DFT results

| compound | space group | system | method | remark | result | experiment |
|---|---|---|---|---|---|---|
| HfZrTiTeS<sub>5</sub> | No. 1 | - | r2SCAN+rVV10 | doubtful: it includes the strain energy of another functional's geometry | ΔH<sub>mix</sub> relative to HfZrTiS<sub>6</sub> (R3) and HfZrTiTe<sub>6</sub> (R3) 11.10 meV/atom | - |
| Ba<sub>2</sub>GaO<sub>3</sub>Br | No. 129 | - | r2SCAN | - | mass per unit volume 5.895 g/cm^3; average distance from each atom to its closest neighbor 2.353 Å; unit-cell edge length a 4.028 Å; lattice constant c 16.40 Å; Ga-site bond length averaged over the 5 nearest neighbours 2.010 Å | - |
| CdB2GeO6 | R-3 | - | rMGGAC | - | average electron effective mass 0.48 m_e | - |
| Sc<sub>2</sub>As<sub>2</sub>STe<sub>5</sub> | No. 160 | - | LDA | - | calculated E<sub>g</sub>^dir 0.884 eV | - |
| RbFe<sub>2</sub>As<sub>2</sub> | No. 139 | - | LDA | doubtful: it relaxed to a cell whose proportions differ from the given one's by over 8% | calculated band gap 0.00 eV | band gap = 0 eV (a metal, no gap) |
| GaAlSeS | No. 156 | -1% biaxial strain in the (0001) plane | evGW0@r2SCAN | - | calculated E<sub>g</sub>^dir 3.550 eV | - |
| ScNbFe<sub>4</sub> | No. 216 | - | HSE06 | - | bulk modulus B 131 GPa | - |
| Sn<sub>4</sub>Ge<sub>2</sub>Si<sub>3</sub>C<sub>3</sub> | No. 8 | - | r2SCAN | - | calculated band gap 0.00 eV | - |
| CsSrTlCl<sub>6</sub> | No. 149 | - | PBEsol | - | c<sub>33</sub> 11.19 GPa; c<sub>44</sub> 5.40 GPa; Hill-averaged Poisson ratio 0.350; polycrystalline longitudinal elastic wave velocity v<sub>l</sub> 2.339 km/s; aggregate shear-wave velocity V<sub>S</sub> 1.125 km/s; Debye temperature Θ<sub>D</sub> from the average sound velocity 113.0 K | - |
| Cu<sub>2</sub>InAlS<sub>4</sub> | No. 82 | - | HSE06 | - | volume per atom 20.1 A^3/atom | - |
| NbMoAs2 | Imm2 | - | r2SCAN | - | unit-cell edge length a 3.382 Å; lattice constant b 3.433 Å; lattice constant c 11.60 Å; mass per unit volume 8.350 g/cm^3; average distance from each atom to its closest neighbor 2.581 Å | - |
| CuAl<sub>5</sub> | No. 12 | - | PBEsol | - | volume per atom 15.3 A^3/atom | - |